DFT results

A complex of C on the B site and Al on the B site in h-boron nitride (at the measured lattice, charge 0, spin 1/2, about C1 symmetry, nucleus: N with 1 C at 1.40 Å and 2 B at 1.43 to 1.46 Å, 1.4 Å from the atom with the most spin) was studied in PBEsol on HSE06 geometries, where its isotropic ¹⁴N hyperfine coupling a equals -1.38 MHz, its axial ¹⁴N hyperfine coupling b (A∥ = a + 2b) equals 1.48 MHz, its quadrupole coupling eQVzz/h of ¹⁴N equals 1.92 MHz and its net spin on the atom (in its Voronoi cell) equals 0.035 electrons.
A complex of Ge on the Al site and Ge on the Al site in aluminium nitride (charge -1, spin 1/2, about Cs symmetry, nucleus: N with 3 Al at 1.87 to 1.91 Å and 1 Ge at 2.01 Å, 2.01 Å from the atom with the most spin, mean of 2 alike) was studied in DD-PBE0 on HSE06 geometries (remark: this charge is never the stable one), where its isotropic ¹⁴N hyperfine coupling a equals 63.5 MHz, its axial ¹⁴N hyperfine coupling b (A∥ = a + 2b) equals 4.67 MHz, its quadrupole coupling eQVzz/h of ¹⁴N equals 1.37 MHz and its net spin on the atom (in its Voronoi cell) equals 0.113 electrons.
Within PBEsol on HSE06 geometries, a complex of Li on the Ga site and Al on the Ga site in gallium mononitride (charge -1, spin 1/2, about C1 symmetry, nucleus: N with 3 Ga at 1.94 Å, with the most spin) is found to have an isotropic ¹⁴N hyperfine coupling a of 17.6 MHz, an axial ¹⁴N hyperfine coupling b (A∥ = a + 2b) of 24.8 MHz, a quadrupole coupling eQVzz/h of ¹⁴N of 2.07 MHz and a net spin on the atom (in its Voronoi cell) of 0.538 electrons.
Within DD-PBE0 on HSE06 geometries, a complex of a Ga interstitial and N on the O site in β-gallium sesquioxide (charge +1, spin 1/2, on the O site with 3 Ga at a mean 1.87 Å, about Cs symmetry, nucleus: N with 4 Ga at 1.87 to 1.98 Å, part of the defect, 1.96 Å from the atom with the most spin) (remark: this charge is never the stable one) is found to have an isotropic ¹⁴N hyperfine coupling a of -0.77 MHz, an axial ¹⁴N hyperfine coupling b (A∥ = a + 2b) of 0.10 MHz, a quadrupole coupling eQVzz/h of ¹⁴N of -1.29 MHz and a net spin on the atom (in its Voronoi cell) of -0.002 electrons.
Within PBEsol on HSE06 geometries, Rh on the Si site in β-trisilicon tetranitride (charge 0, spin 1/2, about Cs symmetry, nucleus: N with 3 Si at 1.72 Å, 4.41 Å from the atom with the most spin) is found to have an isotropic ¹⁴N hyperfine coupling a of 3.69 MHz, an axial ¹⁴N hyperfine coupling b (A∥ = a + 2b) of 1.04 MHz, a quadrupole coupling eQVzz/h of ¹⁴N of -2.00 MHz and a net spin on the atom (in its Voronoi cell) of 0.020 electrons.
Within r2SCAN on HSE06 geometries, a complex of Zr on the Al site and N on the O site in alpha-aluminum(III) oxide (R-3c, rhombohedral) (charge +1, spin 1/2, about C1 symmetry, nucleus: N with 3 Al at 1.91 to 2.05 Å and 1 Zr at 2.18 Å, part of the defect and with the most spin) (remark: in a test radical the isotropic part was over 25% off the all-electron value) is found to have an isotropic ¹⁴N hyperfine coupling a of 45.5 MHz and an axial ¹⁴N hyperfine coupling b (A∥ = a + 2b) of 37.6 MHz.
Within DD-PBE0 on HSE06 geometries, a complex of an O-on-N antisite defect and Al on the Si site in sinoite (disilicon dinitride oxide) (charge +1, spin 1/2, about C1 symmetry, nucleus: N with 2 Si at 1.70 to 1.71 Å and 1 Al at 1.78 Å, 2.87 Å from the atom with the most spin) is found to have an isotropic ¹⁴N hyperfine coupling a of 5.96 MHz, an axial ¹⁴N hyperfine coupling b (A∥ = a + 2b) of 2.51 MHz, a quadrupole coupling eQVzz/h of ¹⁴N of -1.49 MHz and a net spin on the atom (in its Voronoi cell) of 0.045 electrons.
Within HSE06, a complex of N on the O site and Al on the Hf site in hafnium zirconate (Pc, monoclinic) (polar orthorhombic phase, Hf and Zr in alternate (001) planes, charge -1, spin 1/2, on the O site with 2 Hf and 1 Zr at a mean 2.11 Å, about C1 symmetry, nucleus: N with 1 Al at 1.97 Å, 1 Hf at 2.23 Å and 1 Zr at 2.25 Å, part of the defect and with the most spin) (remark: this charge is never the stable one) is found to have an isotropic ¹⁴N hyperfine coupling a of 22.3 MHz, an axial ¹⁴N hyperfine coupling b (A∥ = a + 2b) of 37.8 MHz, a quadrupole coupling eQVzz/h of ¹⁴N of 5.72 MHz, a field-gradient asymmetry η of 0.18, a net spin on the atom (in its Voronoi cell) of 0.867 electrons and a net s spin on the atom (in its PAW sphere) of 0.019 electrons.
A complex of N on the O site and N on the O site in alpha-quartz germanium(IV) oxide (charge -1, spin 1/2, about C1 symmetry, nucleus: N with 2 Ge at 1.75 Å, part of the defect, 2.83 Å from the atom with the most spin) was studied in r2SCAN on HSE06 geometries (remark: this charge is never the stable one; in a test radical the isotropic part was over 25% off the all-electron value), where its isotropic ¹⁴N hyperfine coupling a equals 49.6 MHz and its axial ¹⁴N hyperfine coupling b (A∥ = a + 2b) equals 5.18 MHz.
A complex of N on the O site and N on the O site in ferroelectric orthorhombic hafnium(IV) oxide (charge +3, spin 1/2, on the O site with 3 Hf at a mean 2.10 Å and the O site with 4 Hf at a mean 2.18 Å, about C1 symmetry, nucleus: N with 1 N at 1.17 Å and 3 Hf at 2.24 to 2.70 Å, part of the defect and with the most spin) was studied in DD-PBE0 on HSE06 geometries (remark: the electron may be partly the host's own), where its isotropic ¹⁴N hyperfine coupling a equals 8.44 MHz, its axial ¹⁴N hyperfine coupling b (A∥ = a + 2b) equals 25.1 MHz, its quadrupole coupling eQVzz/h of ¹⁴N equals 3.59 MHz and its net spin on the atom (in its Voronoi cell) equals 0.464 electrons.
A complex of N on the O site and Hf on the Y site in cubic yttrium sesquioxide (Ia-3, cubic) (charge +1, spin 1/2, on the Y site with 6 O at a mean 2.28 Å, about C1 symmetry, nucleus: N with 1 Hf at 2.14 Å and 3 Y at 2.40 to 2.50 Å, part of the defect and with the most spin) was studied in PBEsol on HSE06 geometries, where its isotropic ¹⁴N hyperfine coupling a equals 15.0 MHz, its axial ¹⁴N hyperfine coupling b (A∥ = a + 2b) equals 32.1 MHz, its quadrupole coupling eQVzz/h of ¹⁴N equals 5.52 MHz and its net spin on the atom (in its Voronoi cell) equals 0.765 electrons.